DFT results

1. adsorbed O₂ on a hydroxylated wurtzite ZnO(10-10) slab with 3.0 terminal OH, 3.0 bridging OH and 3.0 H₂O per square nanometre, coverage 0.75 per nm², intact: r²SCAN+rVV10 nearest nonbonded approach of adsorbate O to surface Zn 3.33 Å, largest Δd(O-O) on adsorption 0.000 Å